{"formula": "amorphous SiO₂ with 4.1 OH/nm²", "case": "band of the antisymmetric C-H stretch of CH3 bonded to C (mixed with the antisymmetric C-H stretch of CH3 bonded to N; 3 modes per cell) at the reacting site before the step (O)2Hf(NEtMe)2* + H2O → (O)2Hf(NEtMe)(OH)* + HNEtMe (earlier: Hf(NEtMe)4 binds at O-H and loses NEtMe as HNEtMe, then the grafted group loses NEtMe as HNEtMe to another O-H), 1.5 nm² cell", "xc": "GGA-PBEsol", "remark": "not checked against measurements; one small patch, and a learned potential made the glass; rough, from few k-points", "sum of the two in-plane components of the infrared intensity per cell [km/mol]": 40}